wurtzite-stannite Cu2ZnGeS4 by r²SCAN+rVV10 -> calculated band gap 0.93 eV; vs lab value: band gap 2.04 eV (orthorhombic)
Bi24HfGeO40 (P23) by HSEsol -> calculated band gap with spin-orbit coupling 3.16 eV, density 9.49 g/cm³, energy above competing phases 16 meV/atom
PtMo7Se16 (P1) by r²SCAN+rVV10 -> density 6.98 g/cm³, energy above competing phases 115 meV/atom, cohesive energy 4.41 eV/atom
BaV2O6 (C222) by HSE -> calculated band gap 4.31 eV
Ag8Cd4MnSn3Se12S4 (Cm) by r²SCAN+rVV10 -> volume 26.1 Å³/atom
MnNiAs (P-62m), (20-21) surface by r²SCAN -> surface energy 1.10 J/m2
TaSe3 (P2_1/m) by r²SCAN+rVV10 -> volume 21.9 Å³/atom
Sc5Ir3 (P6_3/mcm), (11-22) face by r²SCAN -> work function 3.46 eV
ZrNF (Pmmn) by HSE -> calculated band gap 3.08 eV
LaNi2As2 (P4/nmm), (112) face by RPBE -> adsorption energy of O by RPBE -0.195 eV, adsorption energy of OOH by RPBE 2.69 eV, adsorption energy of O less that of OOH by RPBE -2.88 eV
V4Ga2N (I4_1/amd), (001) face by r²SCAN -> surface energy 1.73 J/m2
Cu4TiTe4 (I-42m) by HSE -> calculated least direct gap 1.84 eV, calculated band gap with spin-orbit coupling 1.44 eV